When the reaction HCOOH* → HCO* + OH* on Ru(0001) precovered with 1.3 dmpd per nm² (1.59 nm² cell, dmpd: 2,4-dimethylpentadienyl) is calculated with r2SCAN+rVV10//rev-vdW-DF2 (remark: the same calculation in rev-vdW-DF2 missed its lab check on clean surfaces' barriers), the activation energy (Ea) relative to the adsorbed reactant state is 0.16 eV.
When the reaction Co(CO)3(NO)* → Co(CO)2(NO)* + CO* on Si-terminated CoSi2(111) precovered with 8.1 Cl per nm² (1.12 nm² cell) is calculated with RPBE//rev-vdW-DF2 (remark: the surface itself rearranges; the reactant is unbound in this method, so this means little), the activation energy (Ea) relative to the adsorbed reactant state is 1.70 eV.
When Ir(cyclo[C(CH2CH2)CHCHCHCH])(chd)* → Ir(chd)* + cyclo[C(CH2CH2)CHCHCHCH]* on Ir(100) (chd: 1,3-cyclohexadiene) is calculated with rev-vdW-DF2 (remark: this method missed its lab check; an adsorbate's ring lies on the surface, and has nearly left its metal), the activation energy (Ea) relative to the adsorbed reactant state is 0.79 eV.
We ran rev-vdW-DF2 on the bond-breaking step CH3CH2I* → CH3CHI* + hydrogen adatom on molybdenum (110) with a preadsorbed PF3 density of 3.6 nm⁻² (simulation cell of 1.12 nm² in the surface plane) (remark: this method missed its lab check on clean surfaces' barriers; the path may rise further; only an estimate, as no saddle converged; further bonds break past the saddle; the top lies below the separated reactants or products) and found that its activation energy (Ea) relative to the adsorbed reactant state is 0.64 eV and its transition-state energy relative to the separately adsorbed products is -1.07 eV.
When the reaction Rh(hfac)(CO)2* → Rh(hfac)(CO)* + CO* on Rh(211) precovered with 5.6 NH per nm² (1.78 nm² cell, hfac: hexafluoroacetylacetonate) is calculated with rev-vdW-DF2 (remark: this method missed its lab check on clean surfaces' barriers), the activation energy (Ea) relative to the adsorbed reactant state is 0.10 eV and the energy of the activated complex relative to the reactant in the gas phase is -2.50 eV.
We ran r2SCAN+rVV10//rev-vdW-DF2 on the bond-breaking step that turns adsorbed HfI3 into adsorbed HfI2 plus iodine adatom on Hf/N-terminated HfN(100) (remark: the same calculation in rev-vdW-DF2 missed its lab check) and found that its activation energy (Ea) relative to the adsorbed reactant state is 0.26 eV.
We ran r2SCAN+rVV10//rev-vdW-DF2 on the reaction Al(CH3CH(CH2)CH3)Cl* → AlCl* + CH3CH(CH2)CH3* on Al-terminated D023-ZrAl3(110) (remark: the same calculation in rev-vdW-DF2 missed its lab check) and found that its activation energy (Ea) relative to the adsorbed reactant state is 0.54 eV.
When SiHCl3(ads) → SiCl3(ads) + H(ads) on Si-terminated IrSi(011), axes b < a < c, at an Cl precoverage of 7.6 nm⁻² (simulation cell of 1.57 nm² in the surface plane) is calculated with r2SCAN+rVV10//rev-vdW-DF2 (remark: the same calculation in rev-vdW-DF2 missed its lab check on clean surfaces' barriers; the layer rearranges into a higher form than its reference, and a lower one may exist), the activation energy (Ea) relative to the adsorbed reactant state is 1.08 eV, the energy of the activated complex relative to the reactant in the gas phase is 0.76 eV and the TS energy shift, covered minus clean surface, gas-referenced is 1.29 eV.
We ran rev-vdW-DF2 on F transfer from adsorbed SiF3I to the Ni/Si-terminated NiSi(010) surface (unit cell with b < a < c) to give SiF2I* and F* (remark: this method missed its lab check; the path may rise further; only an estimate, as no saddle converged) and found that its activation energy (Ea) relative to the adsorbed reactant state is 0.28 eV and its energy of the activated complex relative to the reactant in the gas phase is -0.12 eV.
When SiH2I2* → SiH2I* + I* on Cl-precovered, Si-terminated tetragonal MoSi2(112) (8.1 Cl/nm²) (simulation cell of 1.24 nm² in the surface plane) is calculated with r2SCAN+rVV10//rev-vdW-DF2 (remark: the same calculation in rev-vdW-DF2 missed its lab check on clean surfaces' barriers; the surface itself rearranges; the layer has a lower arrangement that the search missed; the layer rearranges into a higher form than its reference, and a lower one may exist; may include a further rebuilding of the surface; the barrier may be too low, as DFT didn't follow the whole path), the activation energy (Ea) relative to the adsorbed reactant state is 2.43 eV.
We ran optB88-vdW//rev-vdW-DF2 on the reaction Si2Cl6* → 2 SiCl3* on Co/Si-terminated CoSi(100) precovered with 2.6 Me-amd per nm² (1.56 nm² cell, Me-amd: N,N'-dimethylacetamidinate) (remark: the same calculation in rev-vdW-DF2 missed its lab check on clean surfaces' barriers; the barrier may be too high, as the path starts above the reactants' lowest state; the barrier may be too low, as DFT didn't follow the whole path) and found that its activation energy (Ea) relative to the adsorbed reactant state is 1.28 eV and its energy of the activated complex relative to the reactant in the gas phase is -0.22 eV.
We ran rev-vdW-DF2 on the bond-breaking step that turns adsorbed AlHF into adsorbed AlH plus fluorine adatom on Al/Ru-terminated RuAl(110) (remark: this method missed its lab check; the top lies below the separated reactants or products) and found that its activation energy (Ea) relative to the adsorbed reactant state is 1.33 eV.